Simulation summary

SrTiO3 perovskite containing 1 strontium vacancy and 1 oxygen vacancy per 8 formula units, lowest arrangement found, stress-free
functional: GGA-PBEsol
remark: not checked against measurements
energy relative to 0.875 perovskite SrTiO3 + 0.125 rutile TiO2: 270.7 meV per formula unit